First-principles data

When tetragonal Pb$_2$Ag$_2$Ba in #139 is calculated with r²SCAN, the energy of formation is -0.34 eV per atom. When rhombohedral AgCs$_2$Br in #160 is calculated with HSE, the energy of formation is -0.90 eV per atom. We ran r2SCAN+rVV10 on tetragonal SnAg$_2$In$_2$Sb in #99 and found that its energy of formation is 0.05 eV per atom. When orthorhombic W$_2$TaCN$_2$ in #38 is calculated with BLYP (remark: doubtful: it includes the strain energy of another functional's geometry), the energy of formation is -0.48 eV per atom. We ran HSE on monoclinic Zn$_2$HgBeMg$_2$Te$_6$ in #5 (remark: doubtful: it includes the strain energy of another functional's geometry) and found that its energy of formation is -0.65 eV per atom. When austenite GaNiMn$_2$ is calculated with r2SCAN+rVV10, the energy of formation is -0.21 eV per atom. We ran SevenNet-l3i5 (machine-learned potential) on rhombohedral PdMg$_2$Sr in #160 and found that its energy of formation is -0.40 eV per atom. We ran HSE on monoclinic Zn$_4$Au$_4$CdMgBa$_2$ in #12 and found that its energy of formation is -0.47 eV per atom.